Relaxed structures from a DFT study of an Al vacancy near the interface of Al2O3 on Al0.25Ga0.75N(0001)

They can include metastable forms and reference structures, such as a clean host or a free molecule. Learned potentials proposed many of the starting structures, and made any amorphous part.

A periodic cell (Al141Ga112H8N150O158, charge -3), relaxed in HSE06:
569
Lattice="11.037 11.47 0 -11.92 11.47 0 -0.3357 -0.4538 23.5157" pbc="T T T"
N -8.43 12.356 0.004
N 3.046 12.356 0.017
N -6.345 14.651 0.031
N 5.13 14.65 0.035
N 2.527 4 0.107
N -0.531 4.798 0.1
N -3.64 5.497 0.061
N 0.799 10.094 0.062
N 8.278 13.869 0.141
N 2.085 15.469 0.124
N -0.971 16.267 0.121
N -4.079 16.967 0.069
N 0.356 21.562 0.052
N 0.354 1.684 0.18
N 4.709 6.294 0.199
N -4.56 8.594 0.187
N 6.918 8.596 0.182
N -7.531 9.329 0.248
N -0.088 13.155 0.207
N -3.198 13.87 0.156
N 4.267 17.761 0.207
N 1.735 7.088 0.271
N -1.439 7.848 0.316
N 3.948 9.332 0.257
N -2.366 10.922 0.326
N 9.111 10.923 0.313
N -5.386 11.634 0.315
N 6.087 11.634 0.31
N 1.293 18.552 0.279
N -1.881 19.316 0.319
Ga -1.002 3.006 0.746
Al -6.751 12.93 0.727
Al 4.73 12.93 0.732
Ga 1.739 13.649 0.733
Ga -9.744 13.65 0.723
Ga -4.577 15.191 0.695
Ga 6.905 15.19 0.689
Ga 1.219 5.258 0.795
Ga -1.909 6.002 0.804
Ga -4.942 6.764 0.788
Al 3.484 7.575 0.85
Ga -8.916 10.626 0.755
Ga 2.564 10.624 0.766
Ga -0.525 11.34 0.813
Ga -1.448 14.479 0.762
Ga -7.605 15.936 0.765
Ga 3.876 15.935 0.775
Ga 0.779 16.728 0.814
Ga -2.352 17.477 0.816
Ga -5.385 18.238 0.785
Ga -0.967 22.816 0.805
Ga 0.353 8.352 0.854
Ga -2.813 9.092 0.901
Ga 8.666 9.098 0.898
Al -5.817 9.837 0.866
Al 5.665 9.839 0.868
Al -3.64 12.189 0.885
Al 7.837 12.189 0.873
Al 3.043 19.047 0.852
Ga -0.089 19.826 0.854
N -0.969 2.973 2.683
N 4.313 4.494 2.713
N 1.236 5.311 2.732
N -1.876 6.019 2.748
N -4.961 6.799 2.737
N 6.517 6.802 2.733
N 3.393 7.563 2.731
N -5.822 9.892 2.746
N 5.654 9.893 2.747
N -8.93 10.668 2.7
N 2.545 10.67 2.722
N 10.943 11.374 2.732
N 7.788 12.151 2.738
N -6.75 12.867 2.66
N 4.722 12.867 2.67
N -9.77 13.641 2.681
N 1.706 13.641 2.704
N -1.411 14.443 2.71
N -4.529 15.199 2.687
N 6.945 15.201 2.673
N 3.868 15.962 2.728
N 2.952 19.031 2.733
N 0.387 8.31 2.79
N -2.759 9.091 2.813
N 8.719 9.091 2.805
N -0.535 11.373 2.753
N -3.683 12.155 2.759
N 0.793 16.774 2.761
N -2.314 17.488 2.765
N -0.054 19.776 2.784
Ga 2.541 3.978 3.341
Al -5.426 11.656 3.343
Al 6.06 11.656 3.344
Al -8.485 12.402 3.335
Al 2.998 12.402 3.343
Ga 8.288 13.943 3.344
Ga -6.294 14.665 3.328
Ga 5.196 14.666 3.33
Ga 0.36 1.701 3.372
Ga -0.531 4.749 3.371
Ga -3.648 5.499 3.367
Ga 4.746 6.282 3.36
Al 1.676 7.042 3.377
Ga -1.416 7.802 3.391
Ga -4.531 8.579 3.412
Ga 6.953 8.583 3.414
Ga -7.62 9.372 3.353
Ga 3.865 9.365 3.355
Ga 0.804 10.114 3.404
Ga -2.322 10.889 3.399
Ga 9.159 10.897 3.397
Ga -0.083 13.17 3.362
Ga -3.195 13.949 3.36
Ga 2.104 15.449 3.354
Ga -0.977 16.223 3.389
Ga -4.096 16.978 3.365
Ga 4.307 17.756 3.361
Al 1.234 18.522 3.383
Ga -1.855 19.287 3.394
Ga 0.362 21.594 3.398
N -5.397 11.648 5.236
N 6.069 11.65 5.238
N -8.507 12.354 5.223
N 0.307 1.732 5.296
N -2.717 2.47 5.269
N 2.54 3.995 5.263
N -0.547 4.727 5.298
N -3.667 5.54 5.313
N -6.685 6.312 5.313
N 4.791 6.319 5.307
N 1.662 7.043 5.27
N -1.446 7.841 5.333
N -7.635 9.381 5.295
N 3.834 9.389 5.3
N -10.641 10.123 5.313
N 0.822 10.13 5.345
N -2.307 10.841 5.346
N 9.155 10.844 5.319
N 2.956 12.368 5.256
N -0.135 13.195 5.316
N -3.142 13.95 5.314
N -6.283 14.686 5.278
N 5.198 14.686 5.279
N 2.097 15.447 5.3
N -0.998 16.181 5.343
N -4.113 17.018 5.313
N 1.222 18.505 5.274
N -1.887 19.317 5.336
N -4.489 8.559 5.357
N 6.984 8.565 5.355
Ga -4.048 3.72 5.938
Ga 4.296 4.502 5.905
Ga -1.864 6.01 5.942
Al -4.944 6.8 5.918
Al 6.523 6.812 5.916
Ga -8.053 7.584 5.922
Ga 3.422 7.579 5.922
Ga 0.345 8.321 5.943
Al -2.744 9.084 5.937
Ga -5.85 9.87 5.918
Ga 5.632 9.872 5.92
Al -8.934 10.639 5.923
Al 2.549 10.631 5.928
Ga -3.642 12.152 5.928
Ga 7.854 12.157 5.93
Ga -6.766 12.895 5.913
Ga 4.736 12.901 5.906
Ga 1.652 13.664 5.95
Ga -4.52 15.206 5.924
Ga 3.879 15.975 5.899
Ga -2.32 17.51 5.93
Ga -0.087 -0.061 6.013
Ga 2.084 2.194 5.992
Al -0.987 2.969 5.969
Ga 1.217 5.242 5.951
Al 8.737 9.108 5.951
Ga -0.534 11.389 5.966
Al -1.423 14.433 5.95
Ga 0.778 16.731 5.957
Ga -0.092 19.824 5.956
N -1.192 3.099 7.745
N 4.299 4.542 7.837
N -4.947 6.807 7.803
N 6.529 6.813 7.8
N -2.728 9.116 7.831
N 8.717 9.081 7.836
N -8.9 10.594 7.815
N 2.562 10.609 7.828
N -9.608 13.772 7.827
N 3.808 15.97 7.837
N -0.986 22.679 7.846
N -4.103 3.707 7.882
N 1.253 5.238 7.919
N -1.868 6.06 7.872
N -8.041 7.615 7.873
N 3.425 7.631 7.875
N 0.349 8.324 7.892
N -5.886 9.87 7.862
N 5.572 9.878 7.865
N -0.494 11.423 7.923
N -3.617 12.179 7.883
N 7.827 12.181 7.882
N -6.705 12.896 7.851
N 4.704 12.915 7.856
N 1.613 13.695 7.927
N -1.422 14.378 7.86
N -4.482 15.175 7.872
N 0.806 16.681 7.93
N -2.306 17.484 7.867
N -0.076 19.741 7.891
Ga -6.718 6.298 8.418
Ga 4.759 6.31 8.419
Ga -4.518 8.615 8.438
Ga 6.958 8.622 8.441
Ga -6.314 14.699 8.427
Ga 5.166 14.709 8.448
Al -2.712 2.467 8.452
Al 2.578 3.955 8.463
Ga -0.584 4.67 8.486
Ga -3.624 5.51 8.461
Ga 1.67 7.035 8.51
Ga -1.425 7.802 8.508
Al -7.629 9.386 8.465
Al 3.852 9.378 8.472
Ga -10.695 10.124 8.524
Ga 0.811 10.093 8.538
Ga -2.281 10.893 8.499
Ga 9.238 10.921 8.5
Ga -5.405 11.657 8.5
Ga 6.069 11.667 8.498
Ga -8.55 12.41 8.477
Ga 2.954 12.389 8.511
Al -0.114 13.163 8.542
Al -3.176 13.925 8.456
Al 2.123 15.438 8.483
Ga -1.018 16.197 8.503
Ga -4.085 17 8.461
Ga 1.24 18.515 8.51
Ga -1.862 19.289 8.493
N -6.713 6.278 10.342
N 4.76 6.277 10.344
N -3.143 13.946 10.341
N -2.723 2.465 10.355
N 2.644 3.979 10.396
N -3.675 5.538 10.421
N -4.542 8.701 10.377
N 6.924 8.69 10.381
N -7.622 9.411 10.366
N 3.843 9.407 10.374
N -2.26 10.89 10.448
N -6.317 14.741 10.375
N 5.149 14.741 10.391
N 2.204 15.449 10.397
N -4.112 17.011 10.414
N -0.62 4.697 10.478
N 1.682 7.013 10.497
N -1.422 7.769 10.461
N -10.63 10.037 10.507
N 0.849 10.045 10.508
N 9.2 10.881 10.459
N -5.442 11.671 10.466
N 6.004 11.668 10.462
N -8.532 12.351 10.466
N 2.922 12.359 10.485
N -0.14 13.156 10.497
N -1.048 16.171 10.479
N 1.251 18.49 10.49
N -1.862 19.232 10.451
N 0.285 1.663 10.886
Ga -4.071 3.709 10.915
Ga 1.21 5.164 10.896
Ga -4.522 15.191 10.904
Ga 0.787 16.672 10.893
Ga 2.041 2.189 10.986
Al -1.015 2.901 11.041
Al 4.362 4.55 10.979
Ga -4.973 6.867 10.957
Ga 6.493 6.865 10.951
Ga -7.988 7.603 10.965
Ga 3.481 7.585 10.972
Ga -2.733 9.111 10.99
Ga 8.745 9.119 10.985
Al -5.892 9.913 10.99
Al 5.589 9.904 10.982
Ga -6.801 12.977 11.005
Ga 4.687 12.98 11.023
Al -1.466 14.408 11.038
Al 3.937 16.034 10.991
Ga 0.336 8.246 11.142
Al -8.938 10.61 11.091
Al 2.552 10.599 11.111
Ga -3.638 12.163 11.054
Ga 7.846 12.156 11.053
Ga 1.644 13.698 11.06
Ga -0.103 19.745 11.131
Ga -1.937 5.997 11.16
Ga -11.976 11.325 11.183
Ga -0.5 11.287 11.179
Ga -2.386 17.493 11.158
H -3.579 12.212 12.594
H 7.79 12.173 12.599
O 1.082 4.954 12.747
O 6.581 7.322 12.728
O -4.899 7.37 12.726
O -6.168 9.922 12.734
O 5.326 9.885 12.728
O -4.56 14.865 12.75
O 0.71 16.445 12.73
O -7.618 7.487 12.777
O 3.856 7.463 12.785
O -2.421 8.991 12.822
O 6.887 14.874 12.769
O -7.193 16.216 12.756
O 4.275 16.234 12.765
O -2.874 20.413 12.821
O -1.12 3.042 12.912
O -8.901 10.787 12.901
O 2.596 10.792 12.915
O -7.103 13.46 12.859
O 4.305 13.492 12.852
O -1.505 14.447 12.871
O 1.983 2.431 13.035
O -2.493 6.149 13.012
O -0.236 10.738 12.995
O 1.444 13.883 12.994
O -2.92 17.579 13.008
O -0.217 19.328 13.048
O -0.693 22.125 13.014
O 0.228 7.886 13.055
Al -3.34 7.681 13.547
Al -3.782 19.106 13.541
Al 0.562 3.411 13.59
Al -6.199 14.855 13.618
Al 5.252 14.862 13.626
Al -6.179 8.315 13.689
Al 5.307 8.271 13.686
Al 0.086 15.006 13.659
Al -2.719 2.894 13.766
Al 3.977 6.018 13.803
Al 0.812 6.357 13.778
Al 4.175 10.72 13.829
Al -7.338 10.762 13.847
Al -3.154 14.331 13.753
Al 3.544 17.523 13.797
Al 0.394 17.839 13.778
Al -0.908 9.207 13.928
Al -1.361 20.648 13.92
Al -8.516 13.598 13.979
Al 2.899 13.622 13.982
Al -10.347 11.12 14.155
Al 1.148 11.156 14.192
O -3.202 12.759 14.628
O 8.256 12.775 14.631
O -0.806 16.86 14.622
O -0.405 5.552 14.713
O 2.389 6.149 14.662
O 1.962 17.637 14.659
Al -2.177 5.752 14.79
O 6.958 8.548 14.752
O -4.533 8.583 14.76
O -6.328 11.846 14.833
O 5.108 11.862 14.812
Al -2.585 17.187 14.786
O -6.389 6.795 14.919
O 5.095 6.763 14.917
O -7.257 9.315 14.869
O 4.237 9.294 14.868
O -7.715 14.975 14.86
O 3.712 14.985 14.857
O 0.464 0.808 15.038
O -1.969 7.656 15.012
O -8.746 12.114 14.988
O 2.664 12.16 15.006
O -2.34 19.074 14.997
O -2.458 3.999 15.081
O 0.76 9.662 15.137
O -1.983 10.208 15.113
O 9.48 10.193 15.114
O 0.012 12.279 15.069
O -5.184 14.378 15.081
O 6.251 14.39 15.096
O -2.867 15.434 15.06
O 0.335 21.119 15.148
Al 9.742 11.918 15.224
Al -1.736 11.924 15.262
O 0.746 3.374 15.364
Al -4.844 12.553 15.438
Al 6.61 12.56 15.422
O 0.39 14.825 15.4
O -4.396 17.316 15.537
O -3.979 5.867 15.561
Al -3.452 9.538 15.827
Al 8.01 9.534 15.822
Al 6.503 7.23 15.999
Al -4.985 7.259 16.005
Al -3.976 4.15 16.196
Al -4.396 15.606 16.187
Al -0.161 4.753 16.323
Al 4.077 12.213 16.349
Al -0.57 16.209 16.33
Al 2.332 6.308 16.435
O -4.168 11.016 16.411
O 7.266 10.999 16.388
Al -7.374 12.208 16.355
Al 1.911 17.803 16.429
Al 0.538 1.942 16.532
Al -7.461 9.023 16.553
Al 4.013 9.007 16.552
Al 0.116 13.401 16.561
Al -7.537 15.314 16.594
Al 3.92 15.316 16.595
O 2.494 8.072 16.734
O -1.16 1.269 16.76
O -8.968 8.083 16.754
Al 0.987 9.111 16.779
O -1.596 12.746 16.792
O -2.176 17.169 16.838
Al 0.551 20.578 16.782
O -1.766 5.723 16.885
Al -1.873 7.493 16.929
O 0.311 17.573 16.918
Al -2.286 18.947 16.907
O 0.766 6.042 17.012
O -3.52 8.205 17.01
O -5.743 12.802 17.042
O 5.713 12.793 17.029
O -3.94 19.648 16.983
O -8.084 13.721 17.139
O 3.383 13.724 17.147
O -6.183 7.946 17.228
O 5.303 7.935 17.219
O -5.964 15.873 17.245
O 5.49 15.875 17.25
O 3.303 5.102 17.29
O -0.67 8.764 17.309
O 3.951 10.645 17.292
O -7.513 10.651 17.308
O 2.838 16.573 17.296
O -1.109 20.233 17.31
O -0.229 3.404 17.548
O -0.645 14.876 17.558
O -2.992 3.691 17.682
O -3.412 15.168 17.675
Al -1.86 2.375 17.934
Al -4.734 11.747 17.93
Al 6.729 11.74 17.91
O -10.418 12.8 17.981
O 1.069 12.793 18.005
Al -2.295 13.85 17.96
O -9.909 9.805 18.367
O 1.575 9.804 18.363
Al -2.408 5.234 18.573
O 8.053 12.559 18.627
Al -2.835 16.715 18.565
O -3.421 12.574 18.659
Al -8.652 13.705 18.81
Al 2.828 13.701 18.822
O -1.753 7.167 18.913
Al -6.418 7.584 18.948
Al 5.066 7.58 18.942
O -2.197 18.591 18.88
Al -1.207 9.179 18.998
Al -1.642 20.668 18.982
O -5.57 10.706 19.089
O 5.904 10.7 19.078
Al -10.401 11.39 19.09
Al 1.078 11.379 19.103
Al -6.025 16.013 19.063
Al 5.443 16.015 19.066
O 2.103 3.589 19.204
Al 2.931 5.214 19.238
O -2.795 10.023 19.228
O 8.683 10.013 19.214
Al -7.393 10.57 19.212
Al 4.085 10.566 19.205
O -0.631 10.906 19.19
O 1.663 15.058 19.219
Al 2.486 16.686 19.245
O -1.076 22.387 19.181
Al 0.27 3.365 19.321
O 4.655 5.918 19.307
O -7.738 8.732 19.275
O 3.746 8.731 19.26
Al -0.163 14.834 19.34
O 4.204 17.391 19.309
O 1.709 6.568 19.397
O 1.25 18.032 19.375
O -0.927 2.058 19.474
O -0.843 4.848 19.501
Al 1.954 8.368 19.536
O -8.528 11.995 19.462
O 2.96 11.991 19.47
O -1.353 13.525 19.49
O -7.135 14.665 19.534
O 4.337 14.666 19.541
O -1.274 16.312 19.498
Al 1.504 19.838 19.529
O -3.957 5.124 19.583
Al -2.068 11.852 19.57
Al 9.402 11.857 19.556
O -4.385 16.585 19.582
Al -0.17 6.574 19.683
Al -4.371 9.598 19.725
Al 7.107 9.598 19.719
Al -0.622 18.041 19.691
O -4.993 8.012 19.812
O 6.49 8.01 19.805
O 0.14 8.433 19.967
O -0.318 19.895 19.957
O -10.34 11.125 21.011
O 1.143 11.125 21.019
O 0.543 3.528 21.204
O 3.052 5.024 21.169
O -7.498 10.532 21.185
O 3.986 10.53 21.189
O -5.207 13.478 21.221
O 6.265 13.477 21.215
O 0.102 15.001 21.223
O 2.602 16.502 21.179
O -9.432 8.592 21.346
O -2.634 11.996 21.295
O 8.834 11.995 21.277
O 2.058 8.599 21.353
O -8.521 13.668 21.418
O 2.954 13.667 21.427
Al -6.7 14.325 21.428
Al 4.776 14.325 21.431
O -6.128 16.15 21.419
O 5.344 16.15 21.421
O -2.551 3.767 21.469
Al -3.896 5.044 21.526
O -0.66 6.288 21.452
O -4.249 9.671 21.496
O 7.227 9.672 21.488
Al -8.744 11.844 21.548
O -2.986 15.235 21.481
Al -4.333 16.513 21.524
O -1.11 17.754 21.456
O -3.467 6.842 21.606
O -6.662 7.555 21.6
O 4.818 7.558 21.596
O -1.461 9.196 21.613
Al 0.477 9.517 21.629
Al 2.74 11.841 21.552
O -3.909 18.311 21.605
O -1.906 20.664 21.608
Al 0.031 20.99 21.627
Al 2.234 3.55 21.745
Al -0.89 4.467 21.703
Al -1.331 15.935 21.724
Al -4.86 7.989 21.762
Al 6.619 7.99 21.759
Al -3.593 13.507 21.779
Al 7.882 13.509 21.769
Al 1.794 15.023 21.759
Al 4.464 5.811 21.85
Al -7.81 8.924 21.901
Al 3.675 8.927 21.912
Al 4.02 17.281 21.858
Al -1.852 7.456 22.005
Al -2.737 10.39 22.025
Al 8.739 10.393 22.015
Al -2.297 18.928 22.011
H 0.015 1.208 22.677
H -0.431 12.68 22.704
H 1.369 6.665 22.768
H -5.692 11.157 22.807
H 5.772 11.158 22.803
H 0.927 18.12 22.777
